Simulation summary

HSE06 gives the point defect O_i^{×} in Ti3VO8 (Immm) (supercell size: 36 atoms) a DOS near EF (about ±0.4 eV) of 0.000 states/eV per atom, a total magnetic moment per cell of 1 μB and a largest local magnetic moment (spin contribution) of 0.829 μB.
r2SCAN+D3(BJ) predicts that the point defect V_Zr^{×} in Zr2Pt3Se10 (P-3m1) (supercell size: 45 atoms) has a DOS near EF (about ±0.4 eV) of 0.297 states/eV per atom.
SCAN gives Hf4PtPd (P4/mmm) a DOS near EF (about ±0.4 eV) of 0.547 states/eV per atom.
PBEsol gives ZrNi8Zn3 (P3m1) a DOS near EF (about ±0.4 eV) of 1.000 states/eV per atom.
HSE06 gives Ru substituting for Ir in VIr3 (Pm-3m) (1 in 24) a DOS near EF (about ±0.4 eV) of 0.359 states/eV per atom.
BEEF-vdW predicts that the point defect Ge_Bi (site 2 of 2) in Bi3Se4 (R-3m) (sublattice concentration 1/12) (remark: doubtful) has a DOS near EF (about ±0.4 eV) of 0.332 states/eV per atom.
r2SCAN+D3(BJ)-ATM predicts that the point defect Bi_Sb in Sc2SbSe (P-6m2) (sublattice concentration 1/12) has a DOS near EF (about ±0.4 eV) of 0.473 states/eV per atom.
optB88-vdW predicts that Ta5Mo3 (Pmm2) has a DOS near EF (about ±0.4 eV) of 0.875 states/eV per atom.
HISS predicts that the point defect V_Pt^{×} in CaYPt2 (P4/mmm) (supercell size: 32 atoms) has a DOS near EF (about ±0.4 eV) of 0.375 states/eV per atom.
HSE06 predicts that the point defect Mo_Cr in HfCrAl6 (P4/mmm) (sublattice concentration 1/4) has a DOS near EF (about ±0.4 eV) of 0.237 states/eV per atom, a degree of spin polarisation around EF of -28.32 %, a total magnetic moment per cell of 9.294 μB and a largest local magnetic moment (spin contribution) of 3.518 μB.
PBEsol predicts that LaMn2Al2C (P4/mmm) has a DOS near EF (about ±0.4 eV) of 0.593 states/eV per atom, a degree of spin polarisation around EF of -16.33 % and a largest local magnetic moment (spin contribution) of 0.886 μB.
TM gives Sc4Ru3Pd (P4/mmm) a DOS near EF (about ±0.4 eV) of 0.587 states/eV per atom.